Relaxed structures from a DFT study of Ge on Si's site next to a vacancy of O in SiO2 (P3221)

They can include metastable forms and reference structures, such as a clean host or a free molecule. Learned potentials proposed many of the starting structures, and made any amorphous part.

A periodic cell (GeO95Si47, charge -2), relaxed in HSE06:
143
Lattice="-12.2981 4.2602 0 -2.4596 -12.7805 0 7.3788 4.2602 10.8321" pbc="T T T"
Si -6.057 -10.539 0.022
Si -6.09 -2.009 0.016
Si -8.459 -6.333 0.103
O -11.547 -6.625 0.445
O -2.133 -6.119 0.493
O -6.926 -6.075 0.564
O -11.989 2.51 0.643
O -7.118 2.556 0.622
O -4.646 -10.307 0.712
O -4.637 -1.756 0.655
O -9.524 -1.731 0.652
O -2.156 -2.457 1.12
O -9.534 1.735 1.141
O -4.672 1.732 1.116
O -2.063 -10.875 1.185
O -4.519 -6.773 1.205
O -7.091 -2.514 1.176
O -11.98 -2.436 1.168
O -9.19 -6.816 1.452
Si -1.18 -6.502 1.73
Si -3.502 -10.736 1.787
Si -10.795 -6.734 1.796
Si -5.99 -6.526 1.801
Si -8.547 -2.256 1.82
Si -3.593 -2.221 1.793
Si -10.971 2.031 1.795
Si -6.106 2.038 1.768
O -11.5 0.657 2.45
O -6.655 0.674 2.424
O -6.517 -7.872 2.514
O -1.685 -7.82 2.49
O -9.105 -3.616 2.462
O -4.087 -3.593 2.465
O -1.584 0.663 2.481
O -11.23 -8.032 2.674
O -10.951 -5.472 2.831
O -1.178 -5.289 2.806
O -5.964 -5.358 2.921
O -3.496 -1.086 2.927
O 1.436 -1.112 2.946
O -5.959 3.143 2.929
O -3.575 -9.611 2.978
O -8.453 -1.134 2.969
Si -10.086 -4.333 3.532
Si -0.195 -4.25 3.538
Si -7.49 -8.522 3.623
Si -2.618 -8.5 3.613
Si -5.038 -4.231 3.599
Si -7.531 0.019 3.605
Si -2.551 0.04 3.593
Si -9.913 4.236 3.666
O -11.125 -3.263 4.155
O -5.975 -3.099 4.248
O -1.082 -3.105 4.235
O 1.437 1.147 4.24
O -8.438 -7.413 4.293
O -3.545 -7.379 4.314
O -8.483 1.123 4.281
O -3.527 1.133 4.257
O 0.682 -4.991 4.666
O -9.154 -4.93 4.714
O -6.543 -0.596 4.719
O -1.674 -9.143 4.761
O -4.111 -4.864 4.754
O -1.665 -0.616 4.775
O -4.145 3.597 4.801
O -9.153 3.575 4.926
Si 1.206 -6.378 5.29
Si -8.568 -6.259 5.403
Si -3.633 -6.237 5.443
Si -6.078 -1.977 5.412
Si -1.164 -2.004 5.412
Si 1.299 2.254 5.397
Si -8.58 2.188 5.493
Si -3.663 2.204 5.453
O -9.581 -1.97 5.778
O -7.128 -5.956 6.051
O -2.185 -6.007 6.108
O -4.64 -1.759 6.094
O 0.279 -1.769 6.079
O -7.136 2.429 6.138
O 2.728 2.502 6.096
O -2.229 2.418 6.156
O 0.269 -6.783 6.542
O -7.144 -2.457 6.505
O -2.184 -2.523 6.539
O 0.268 1.743 6.532
O -4.672 -6.687 6.583
O 2.69 -2.616 6.599
O -4.693 1.675 6.567
O -7.103 6.018 6.571
Si -8.633 -2.199 7.074
Si -1.162 -6.537 7.235
Si -6.124 -6.419 7.235
Si -3.621 -2.281 7.237
Si 3.754 2.014 7.238
Si 1.27 -2.275 7.252
Si -6.129 1.895 7.296
Si -1.153 1.953 7.258
O 3.217 -7.827 7.82
O -1.67 -7.929 7.865
O -4.101 -3.668 7.869
O 0.674 -3.611 7.904
O 3.254 0.646 7.918
O -4.159 4.955 7.856
O 3.513 -5.162 7.975
O -6.637 0.566 7.99
O -1.569 0.575 7.976
O -1.067 -5.459 8.426
O -6.078 -5.291 8.363
O -3.472 -1.146 8.368
O 1.38 -1.118 8.368
O -5.971 3.112 8.359
O -1.065 3.102 8.388
O 3.853 3.153 8.369
Si 2.346 -8.483 8.994
Si -5.154 -4.118 9.047
Si -5.053 4.254 8.998
Si -0.146 4.251 9.033
Si 4.567 -4.449 9.092
Si -0.174 -4.292 9.084
Si -2.548 -0.066 9.101
Si 2.309 0 9.055
O 3.656 -3.061 9.528
O -6.04 -2.912 9.521
O 1.395 -7.39 9.687
O -3.467 1.105 9.712
O 1.357 1.144 9.68
O -5.987 5.368 9.692
O -1.071 5.398 9.662
O -1.129 -3.203 9.78
O -4.254 -4.917 10.147
O -4.08 3.621 10.122
O 5.754 3.636 10.116
O 0.805 -4.897 10.207
O 3.21 -0.6 10.245
O 0.774 3.633 10.205
O -1.654 -0.709 10.283
Ge -5.86 -1.44 10.739
Si 3.743 -2.051 10.752
Si -3.591 2.259 10.824
Si 6.251 2.274 10.802
Si -1.194 6.548 10.795

A periodic cell (GeO95Si47), relaxed in HSE06:
143
Lattice="-12.2981 4.2602 0 -2.4596 -12.7805 0 7.3788 4.2602 10.8321" pbc="T T T"
Si -8.56 -6.253 0
Si -10.989 -2.001 0
Si -6.059 -2.022 0.005
Si -1.15 -2.007 0.011
Si -3.561 -6.313 0.071
O -4.66 -10.239 0.647
O -11.98 -5.826 0.554
O -7.104 -6.04 0.653
O -9.537 -1.774 0.65
O -4.616 -1.74 0.655
O -12.005 2.5 0.673
O -7.1 2.52 0.653
O -2.17 -5.915 0.77
O -2.188 -10.91 1.136
O -9.593 -6.703 1.15
O -12.014 -2.486 1.147
O -9.545 1.748 1.146
O -4.648 1.767 1.139
O -4.638 -6.756 1.177
O -7.075 -2.497 1.163
O -2.164 -2.513 1.158
Si -11.068 -6.417 1.748
Si -3.637 -10.735 1.791
Si -6.097 -6.52 1.815
Si -8.528 -2.263 1.809
Si -3.612 -2.254 1.806
Si -10.983 2.003 1.816
Si -6.093 2.008 1.801
Si -1.135 -6.497 1.861
O -1.677 -7.907 2.424
O -11.595 -7.8 2.397
O -4.14 -3.637 2.438
O -6.602 0.623 2.445
O -1.689 0.655 2.43
O -6.605 -7.897 2.472
O -9.043 -3.64 2.458
O -11.501 0.622 2.468
O -3.586 -9.633 2.973
O -6.018 -5.391 2.962
O -10.972 -5.334 2.95
O -8.459 -1.145 2.968
O -3.534 -1.135 2.962
O 1.421 -1.146 2.978
O -6.014 3.116 2.969
O -1.012 -5.441 3.064
Si -7.548 -8.523 3.62
Si -2.608 -8.523 3.598
Si -5.072 -4.258 3.599
Si -9.999 -4.239 3.613
Si -7.524 -0.004 3.61
Si -2.611 0.023 3.591
Si -9.952 4.277 3.597
Si -0.111 -4.245 3.652
O -3.513 -7.36 4.236
O -6 -3.111 4.237
O -3.56 1.146 4.248
O -8.491 -7.388 4.258
O -10.881 -3.063 4.272
O -1.082 -3.111 4.251
O -8.463 1.127 4.261
O 1.394 1.098 4.313
O -1.67 -9.162 4.743
O -1.674 -0.598 4.746
O -8.956 3.641 4.713
O -9.085 -4.892 4.77
O -4.141 -4.878 4.76
O 0.832 -4.824 4.826
O -6.591 -0.622 4.773
O -4.174 3.632 4.791
Si -8.556 -6.266 5.414
Si -3.619 -6.257 5.404
Si -6.076 -2.008 5.407
Si -1.168 -1.978 5.395
Si -8.528 2.25 5.414
Si -3.631 2.254 5.417
Si 1.302 2.254 5.427
Si 1.321 -6.226 5.451
O -7.098 -6.028 6.05
O 0.283 -1.733 6.039
O -2.172 2.508 6.045
O -2.177 -6.008 6.07
O -4.633 -1.768 6.072
O -9.543 -1.73 6.143
O -7.098 2.379 6.146
O 2.747 2.518 6.085
O -4.638 -6.788 6.533
O -7.088 -2.528 6.549
O 0.285 -6.743 6.572
O -2.164 -2.472 6.56
O 2.723 -2.47 6.55
O -4.61 1.735 6.593
O 0.285 1.782 6.586
O -7.093 6.02 6.582
Si -6.082 -6.534 7.196
Si -1.169 -6.512 7.22
Si -8.512 -2.286 7.248
Si -3.614 -2.267 7.22
Si 1.27 -2.247 7.198
Si -1.176 2.016 7.213
Si 3.755 2.002 7.232
Si -6.045 1.946 7.286
O -4.091 -3.665 7.85
O -4.147 4.869 7.846
O -1.679 -7.899 7.857
O -9.05 -3.662 7.877
O 0.75 -3.622 7.852
O -1.704 0.637 7.852
O 3.238 0.613 7.86
O -6.442 0.556 8.031
O 3.933 -5.452 8.435
O -5.978 -5.425 8.353
O -1.104 -5.396 8.381
O -3.551 -1.146 8.383
O 1.341 -1.135 8.361
O -5.99 3.099 8.41
O -1.111 3.135 8.371
O 3.834 3.108 8.403
Si 2.311 -8.531 9.042
Si -5.069 -4.259 8.997
Si -0.176 -4.248 9.018
Si 2.332 -0.052 9.015
Si -2.614 0 9.02
Si -5.055 4.258 9.028
Si -0.148 4.253 9.016
Si -7.359 -0.158 9.149
O -6.041 -3.116 9.541
O 1.382 -7.378 9.671
O -1.111 -3.12 9.679
O -3.557 1.129 9.68
O 1.437 1.066 9.739
O -5.984 5.398 9.68
O -1.062 5.397 9.678
O 4.078 -3.332 9.947
O 3.303 -0.785 10.071
O 0.793 3.59 10.144
O -4.159 -4.881 10.179
O 0.77 -4.875 10.163
O -1.652 -0.607 10.16
O -4.107 3.643 10.179
O 5.701 3.631 10.202
Ge -6.177 -1.733 10.62
Si 1.281 -6.251 10.82
Si -1.167 6.527 10.824

A periodic cell (GeO95Si47, charge +1, net moment 1 μB), relaxed in HSE06:
143
Lattice="-12.2981 4.2602 0 -2.4596 -12.7805 0 7.3788 4.2602 10.8321" pbc="T T T"
Si -1.138 -2.039 0.083
O -2.131 -6.164 0.434
O -4.6 -10.291 0.631
O -11.934 -6.096 0.578
O -7.027 -6.026 0.567
O -4.457 -1.946 0.622
O -9.486 -1.72 0.59
O -11.985 2.679 0.556
O -7.093 2.476 0.73
O -9.462 -6.803 1.12
O -6.992 -2.412 1.127
O -9.575 1.704 1.067
O -4.603 1.76 1.142
O -2.126 -10.969 1.175
O -4.58 -6.737 1.162
O -11.966 -2.362 1.196
O -1.935 -2.67 1.523
Si -10.922 -6.56 1.74
Si -1.184 -6.47 1.698
Si -8.472 -2.213 1.747
Si -10.975 2.113 1.704
Si -3.58 -10.699 1.807
Si -6.056 -6.494 1.763
Si -6.034 1.994 1.845
Si -3.606 -2.258 1.934
O -8.977 -3.626 2.334
O 0.52 -3.445 2.267
O -11.425 -7.923 2.43
O -6.56 -7.851 2.462
O -1.617 -7.777 2.506
O -6.489 0.608 2.532
O -1.616 0.725 2.527
O -4.053 -3.606 2.647
O -1.382 -5.167 2.663
Si -0.991 -3.641 2.737
O -10.867 -5.402 2.849
O -3.528 -9.525 2.908
O -6.036 -5.315 2.864
O -8.423 -1.112 2.918
O 1.427 -1.095 2.901
O -3.491 -1.02 2.92
O -5.942 3.135 2.977
Si -9.953 -4.235 3.459
Si -7.504 -8.477 3.612
Si -2.588 -8.429 3.615
Si -7.514 0.006 3.629
Si -9.934 4.292 3.581
Si -5.166 -4.239 3.661
Si -2.592 0.122 3.651
O -10.907 -3.095 4.089
O -1.355 -2.998 4.129
O -8.467 -7.341 4.222
O -6.088 -3.049 4.212
O -8.459 1.183 4.189
O 1.424 1.19 4.179
O -3.503 -7.292 4.281
O -3.561 1.225 4.286
O -9.075 -4.84 4.686
O -1.69 -9.117 4.762
O -1.702 -0.535 4.824
O -9.067 3.656 4.776
O -4.135 3.715 4.809
O -4.387 -4.906 4.885
O -6.703 -0.626 4.876
Si -8.579 -6.214 5.365
Si -1.233 -1.968 5.388
Si -8.547 2.259 5.387
Si 1.273 2.263 5.37
Si -3.796 -6.273 5.49
Si -6.12 -2.01 5.454
Si -3.639 2.334 5.466
Ge 1.355 -7.286 5.851
O 0.271 -1.898 5.929
O -4.634 -1.765 6.031
O -7.165 -5.922 6.067
O -7.11 2.495 6.068
O 2.695 2.537 6.077
O -2.191 2.562 6.125
O -0.022 -6.301 6.24
O -2.503 -5.862 6.319
O -9.54 -2.048 6.282
O -4.827 -6.949 6.522
O 2.733 -2.539 6.512
O 0.25 1.694 6.473
O -7.138 6.07 6.511
O -2.191 -2.489 6.562
O -4.651 1.82 6.61
O -7.008 -2.625 6.651
Si 1.272 -2.308 7.136
Si -6.206 -6.518 7.215
Si -1.287 -6.381 7.216
Si -3.645 -2.243 7.217
Si -6.124 1.989 7.237
Si -1.143 2.005 7.218
Si 3.726 2.009 7.197
Si -8.435 -2.453 7.377
O -1.569 -7.867 7.801
O 0.787 -3.667 7.835
O 3.242 0.61 7.817
O -4.156 -3.613 7.878
O -6.626 0.589 7.85
O -1.693 0.649 7.879
O -4.396 4.948 7.867
O -8.853 -3.833 8.135
O 1.322 -1.126 8.241
O -5.989 -5.427 8.377
O -3.561 -1.111 8.361
O -6.1 3.075 8.439
O -0.919 3.098 8.38
O 3.813 3.108 8.383
O 3.934 -5.554 8.48
O -1.097 -5.405 8.478
Si 2.296 -0.055 8.94
Si -5.062 -4.283 9.025
Si -0.126 -4.251 9.023
Si -7.5 -0.069 9.035
Si -2.622 0.011 9.031
Si 0.023 4.247 8.992
Si 2.28 -8.595 9.133
Si -5.164 4.217 9.062
O 1.393 -7.359 9.645
O 3.749 -3.266 9.639
O -1.055 -3.081 9.609
O -6.021 -3.178 9.701
O -3.559 1.13 9.711
O 1.412 1.084 9.657
O -0.929 5.349 9.679
O -6.096 5.289 9.865
O 3.229 -0.731 10.067
O -4.105 3.648 10.129
O 1.027 3.629 10.108
O -4.102 -4.934 10.151
O 0.812 -4.853 10.193
O -6.508 -0.613 10.189
O -1.677 -0.613 10.179
O 5.392 3.475 10.45
Si 3.738 -2.097 10.739
Si 1.319 -6.242 10.822
Si -6.037 -2.017 10.822
Si -1.118 -1.992 10.786
Si 1.421 2.224 10.789
Si -3.58 2.291 10.826
Si -1.105 6.48 10.808

A periodic cell (GeO95Si47, charge +2), relaxed in HSE06:
143
Lattice="-12.2981 4.2602 0 -2.4596 -12.7805 0 7.3788 4.2602 10.8321" pbc="T T T"
Si -1.094 -2.006 0.04
Si -8.511 2.242 0.025
O -2.149 -6.16 0.396
O -4.607 -10.283 0.602
O -11.954 -6.062 0.601
O -7.046 -6.029 0.612
O -4.461 -1.912 0.578
O -9.48 -1.785 0.638
O -11.965 2.726 0.566
O -7.087 2.486 0.718
O -2.138 -11 1.137
O -9.49 -6.826 1.105
O -4.59 -6.744 1.147
O -6.967 -2.459 1.181
O -11.983 -2.37 1.183
O -9.564 1.771 1.165
O -4.607 1.804 1.173
O -1.932 -2.636 1.47
Si -10.945 -6.586 1.734
Si -1.208 -6.46 1.662
Si -10.994 2.155 1.743
Si -3.588 -10.721 1.773
Si -6.05 -6.505 1.785
Si -8.446 -2.241 1.786
Si -3.606 -2.236 1.887
Si -6.048 2.024 1.862
O 0.506 -3.426 2.258
O -11.477 -7.927 2.433
O -8.933 -3.649 2.424
O -6.566 -7.862 2.475
O -1.644 -7.75 2.498
O -6.504 0.63 2.541
O -1.634 0.7 2.479
O -1.39 -5.148 2.624
O -4.042 -3.603 2.57
Si -1.018 -3.613 2.693
O -3.514 -9.563 2.886
O -10.851 -5.44 2.872
O -5.982 -5.348 2.911
O -3.511 -1.021 2.904
O -8.417 -1.131 2.953
O 1.36 -1.072 2.96
O -5.983 3.167 2.997
Si -9.927 -4.307 3.48
Si -7.523 -8.456 3.629
Si -2.61 -8.441 3.59
Si -5.082 -4.25 3.646
Si -7.499 0.003 3.646
Si -2.606 0.127 3.622
Si -9.967 4.301 3.614
O -10.979 -3.129 4.035
O -1.374 -2.986 4.098
O -8.467 -7.279 4.22
O -3.587 -7.347 4.249
O -6.017 -3.085 4.233
O -8.46 1.148 4.239
O 1.415 1.205 4.234
O -3.556 1.255 4.244
O -1.685 -9.082 4.747
O -4.2 -4.872 4.832
O -9.167 -4.809 4.822
O -1.721 -0.524 4.805
O -9.068 3.649 4.775
O -4.168 3.73 4.834
O -6.668 -0.652 4.871
Si -3.681 -6.268 5.436
Si -8.575 -6.218 5.423
Si -6.06 -2.023 5.449
Si -1.238 -1.955 5.358
Si -8.55 2.261 5.406
Si -3.643 2.336 5.449
Si 1.278 2.313 5.395
Ge 1.486 -6.848 5.613
O 0.274 -1.89 5.889
O -2.215 -6.027 6.073
O -7.133 -5.938 6.073
O -9.367 -1.921 6.127
O -4.597 -1.76 6.053
O -7.117 2.513 6.087
O -2.194 2.558 6.115
O 2.73 2.599 6.055
O 2.718 -2.537 6.524
O 0.27 1.792 6.537
O -4.685 -6.78 6.584
O -6.964 -2.653 6.645
O -2.161 -2.498 6.552
O -4.651 1.786 6.579
O -7.126 6.045 6.565
O 0.225 -6.751 6.674
Si 1.245 -2.303 7.12
Si -6.133 -6.484 7.222
Si -3.606 -2.263 7.228
Si -6.104 2.005 7.233
Si -1.17 2.005 7.234
Si 3.706 2.001 7.195
Si -1.285 -6.51 7.277
Si -8.372 -2.428 7.36
O 0.741 -3.692 7.769
O 3.168 0.612 7.783
O -1.73 -7.918 7.874
O -4.112 -3.652 7.863
O -6.621 0.616 7.863
O -1.691 0.613 7.851
O -4.255 4.943 7.862
O 3.285 -8.03 7.986
O 1.275 -1.146 8.248
O 3.938 -5.534 8.448
O -6.019 -5.384 8.392
O -1.147 -5.398 8.414
O -3.533 -1.154 8.392
O -6.027 3.108 8.414
O 3.775 3.101 8.381
O -1.053 3.058 8.453
Si 2.249 -0.058 8.93
Si -5.048 -4.266 9.024
Si -0.154 -4.258 8.988
Si -7.506 -0.039 9.035
Si -2.601 -0.007 9.031
Si -5.072 4.231 9.043
Si 2.233 -8.583 9.103
Si -0.12 4.202 9.081
O 3.713 -3.26 9.616
O -1.051 -3.083 9.603
O 1.347 -7.382 9.674
O -5.991 -3.12 9.654
O -3.54 1.116 9.707
O 1.374 1.08 9.661
O -6.006 5.318 9.828
O -1.04 5.33 9.759
O 3.203 -0.724 10.045
O 0.789 -4.878 10.138
O -4.05 3.642 10.137
O -4.117 -4.919 10.171
O -6.538 -0.592 10.2
O -1.656 -0.613 10.191
O 0.92 3.606 10.168
O 5.459 3.508 10.36
Si 3.712 -2.09 10.718
Si 1.299 -6.239 10.826
Si -6.043 -1.997 10.812
Si -1.12 -2.003 10.793
Si 1.397 2.208 10.804
Si -3.566 2.269 10.829

A periodic cell (GeO95Si47), relaxed in HSE06:
143
Lattice="-12.2981 4.2602 0 -2.4596 -12.7805 0 7.3788 4.2602 10.8321" pbc="T T T"
Si -10.947 -2.021 -0.001
Si -1.11 -1.999 0.019
Si -8.482 2.228 0
O -2.166 -6.201 0.398
O -11.978 2.74 0.546
O -4.6 -10.292 0.608
O -7.058 -6.043 0.636
O -4.476 -1.942 0.609
O -9.486 -1.825 0.635
O -11.971 -5.975 0.653
O -7.08 2.477 0.736
O -9.524 -6.774 1.142
O -4.606 -6.792 1.137
O -9.57 1.759 1.11
O -2.132 -10.987 1.159
O -6.992 -2.499 1.177
O -12.008 -2.391 1.157
O -4.591 1.809 1.191
O -1.934 -2.634 1.461
Si -1.217 -6.481 1.667
Si -10.992 2.15 1.701
Si -3.586 -10.714 1.784
Si -10.959 -6.48 1.81
Si -6.051 -6.522 1.798
Si -8.472 -2.284 1.812
Si -3.596 -2.253 1.901
Si -6.034 2.015 1.874
O 0.507 -3.432 2.204
O -11.499 -7.866 2.44
O -6.572 -7.871 2.498
O -1.666 -7.763 2.502
O -8.957 -3.653 2.481
O -6.479 0.622 2.548
O -1.626 0.703 2.491
O -1.41 -5.149 2.594
O -4.017 -3.609 2.611
Si -0.996 -3.63 2.687
O -3.535 -9.555 2.896
O -5.934 -5.369 2.919
O -8.409 -1.1 2.902
O 1.387 -1.088 2.923
O -3.501 -1.022 2.902
O -10.862 -5.382 2.96
O -5.978 3.154 3.012
Si -2.61 -8.45 3.614
Si -10.012 -4.164 3.627
Si -7.495 -0.01 3.641
Si -2.598 0.119 3.628
Si -9.971 4.303 3.597
Si -7.529 -8.465 3.654
Si -5.06 -4.27 3.683
O -10.994 -3.032 4.1
O -1.364 -2.968 4.07
O -8.431 1.161 4.227
O 1.357 1.156 4.228
O -3.573 -7.356 4.289
O -8.473 -7.318 4.263
O -6.009 -3.115 4.255
O -3.55 1.241 4.257
O -1.703 -9.133 4.75
O -9.101 -4.82 4.809
O -6.647 -0.666 4.845
O -1.719 -0.532 4.812
O -9.069 3.644 4.755
O -4.156 3.71 4.842
O -4.175 -4.892 4.866
Ge 1.228 -5.82 5.239
Si -8.569 -6.193 5.423
Si -1.235 -1.97 5.354
Si -8.552 2.26 5.397
Si 1.278 2.273 5.39
Si -3.629 -6.28 5.491
Si -6.107 -2.049 5.471
Si -3.643 2.32 5.463
O 0.264 -1.881 5.905
O -9.399 -1.892 5.989
O 2.733 2.484 6.03
O -7.103 -5.969 6.068
O -2.184 -6.047 6.123
O -4.626 -1.77 6.056
O -7.123 2.52 6.092
O -2.2 2.545 6.137
O -2.181 -2.514 6.528
O 2.716 -2.522 6.52
O 0.265 1.754 6.534
O -4.665 -6.794 6.616
O 0.341 -6.751 6.613
O -4.663 1.769 6.582
O -7.094 6.051 6.591
O -7.009 -2.64 6.659
Si 1.245 -2.302 7.126
Si -6.12 -6.493 7.229
Si -1.093 -6.549 7.226
Si -8.532 -2.389 7.199
Si -3.624 -2.276 7.211
Si -6.119 1.989 7.235
Si -1.157 2.001 7.244
Si 3.729 2.002 7.194
O 0.735 -3.649 7.829
O 3.23 0.602 7.821
O -1.645 -7.938 7.867
O -4.125 -3.66 7.855
O -6.644 0.604 7.854
O -1.69 0.613 7.861
O -4.244 4.932 7.873
O 3.284 -8.011 7.97
O 1.288 -1.118 8.23
O 3.868 -5.545 8.388
O -6.013 -5.399 8.411
O -1.117 -5.438 8.426
O -3.524 -1.17 8.378
O -6.022 3.094 8.415
O -1.011 3.063 8.446
O 3.747 3.098 8.377
Si 2.272 -0.056 8.934
Si 2.224 -8.56 9.039
Si -5.037 -4.278 9.03
Si -0.164 -4.289 9.007
Si -7.562 -0.093 8.987
Si -2.597 -0.027 9.031
Si -5.065 4.215 9.046
Si -0.052 4.211 9.051
O 3.695 -3.279 9.595
O 1.333 -7.401 9.697
O -5.939 -3.139 9.715
O -1.076 -3.134 9.664
O -3.546 1.086 9.705
O 1.387 1.075 9.664
O -0.992 5.322 9.739
O -5.996 5.292 9.843
O -4.074 -4.931 10.15
O 3.189 -0.751 10.065
O -4.037 3.613 10.125
O 0.802 -4.875 10.165
O -6.582 -0.626 10.161
O -1.64 -0.637 10.173
O 0.931 3.593 10.187
O 5.442 3.493 10.31
Si 3.7 -2.13 10.713
Si 1.306 -6.249 10.824
Si -6.036 -1.983 10.831
Si -1.136 -2.021 10.823
Si 1.383 2.19 10.821

A periodic cell (GeO95Si47, charge +1, net moment 1 μB), relaxed in HSE06:
143
Lattice="-12.2981 4.2602 0 -2.4596 -12.7805 0 7.3788 4.2602 10.8321" pbc="T T T"
Si -8.523 -6.255 0.003
Si -10.979 -2.006 0.01
Si -6.058 -2.004 0.012
Si -1.156 -2.011 0.017
Si -3.577 -6.257 0.097
O -4.643 -10.255 0.633
O -7.064 -6.025 0.642
O -11.895 -5.907 0.576
O -2.138 -5.956 0.721
O -9.529 -1.771 0.658
O -4.608 -1.74 0.66
O -12.004 2.507 0.663
O -7.096 2.524 0.653
O -4.641 1.762 1.137
O -2.193 -10.962 1.201
O -9.519 -6.744 1.178
O -4.615 -6.729 1.215
O -11.997 -2.515 1.156
O -7.065 -2.488 1.173
O -2.161 -2.519 1.169
O -9.545 1.76 1.151
Si -3.677 -10.743 1.822
Si -10.975 -6.474 1.803
Si -6.091 -6.506 1.833
Si -8.518 -2.257 1.818
Si -3.613 -2.264 1.814
Si -10.991 2.003 1.811
Si -6.088 2.009 1.8
Si -1.123 -6.517 1.852
O -1.682 -7.923 2.411
O -11.564 -7.84 2.415
O -4.142 -3.654 2.434
O -1.709 0.642 2.44
O -6.596 -7.893 2.467
O -9.03 -3.638 2.466
O 0.789 -3.637 2.46
O -6.601 0.63 2.454
O -3.596 -9.627 2.977
O -10.921 -5.369 2.973
O -6.03 -5.386 2.986
O -1.022 -5.445 3.042
O -3.535 -1.159 2.986
O -8.455 -1.14 2.981
O 1.395 -1.137 2.968
O -6.003 3.119 2.965
Si -7.538 -8.52 3.617
Si -2.612 -8.514 3.601
Si -5.071 -4.254 3.609
Si -0.116 -4.255 3.641
Si -9.971 -4.243 3.625
Si -7.523 0.005 3.618
Si -2.612 -0.002 3.613
Si -9.98 4.275 3.603
O -3.513 -7.341 4.221
O -5.99 -3.094 4.238
O -8.484 -7.387 4.255
O -10.891 -3.089 4.268
O -1.082 -3.129 4.261
O -8.463 1.136 4.275
O -3.551 1.13 4.266
O 1.376 1.129 4.277
O -9.019 3.647 4.746
O -1.68 -9.148 4.75
O -9.055 -4.879 4.789
O -4.146 -4.869 4.778
O 0.836 -4.842 4.806
O -6.593 -0.607 4.792
O -1.647 -0.61 4.751
O -4.154 3.632 4.782
Si -8.545 -6.271 5.418
Si -3.612 -6.252 5.404
Si 1.312 -6.244 5.436
Si -6.056 -1.993 5.406
Si -1.14 -1.99 5.4
Si -8.532 2.268 5.416
Si -3.606 2.259 5.413
Si 1.3 2.263 5.42
O 0.327 -1.763 6.024
O -7.085 -6.047 6.054
O -2.168 -6.007 6.066
O -9.536 -1.76 6.119
O -4.614 -1.753 6.074
O -7.078 2.472 6.092
O -2.156 2.506 6.054
O 2.754 2.512 6.063
O -4.622 -6.801 6.535
O 0.293 -6.746 6.575
O -7.061 -2.516 6.565
O -2.134 -2.458 6.578
O 2.783 -2.479 6.609
O -4.6 1.753 6.59
O 0.298 1.777 6.587
O -7.089 6.016 6.58
Si -6.067 -6.555 7.193
Si -1.163 -6.51 7.221
Si -8.515 -2.351 7.202
Si -3.591 -2.25 7.219
Si 1.297 -2.249 7.208
Si -6.036 2.034 7.225
Si -1.159 2.015 7.224
Si 3.753 1.998 7.219
O -4.08 -3.65 7.848
O -1.672 -7.892 7.865
O -9.033 -3.7 7.875
O 0.795 -3.631 7.863
O -6.545 0.615 7.913
O -1.684 0.636 7.868
O 3.234 0.612 7.852
O -4.133 4.858 7.861
O -5.965 -5.43 8.342
O 3.888 -5.497 8.428
O -1.091 -5.385 8.375
O -3.549 -1.138 8.392
O 1.346 -1.132 8.368
O -5.992 3.106 8.414
O -1.095 3.136 8.381
O 3.824 3.102 8.394
Si -7.616 0.027 8.898
Si 2.303 -8.549 9.041
Si -5.042 -4.281 8.972
Si -0.155 -4.249 9.017
Si -2.6 0.002 9.032
Si 2.318 -0.026 9.012
Si -5.048 4.262 9.045
Si -0.144 4.264 9.024
O -6.063 -3.13 9.512
O 1.392 -7.374 9.654
O -1.083 -3.112 9.673
O -3.552 1.128 9.684
O 1.426 1.095 9.729
O -5.988 5.397 9.683
O -1.067 5.414 9.672
O 3.979 -3.299 9.925
O 3.295 -0.745 10.085
O -4.166 -4.865 10.191
O 0.789 -4.877 10.164
O -1.661 -0.616 10.186
O -4.118 3.635 10.199
O 0.794 3.615 10.165
O 5.691 3.627 10.208
Si 1.284 -6.26 10.815
Ge -6.083 -1.932 10.751
Si -1.165 6.532 10.829
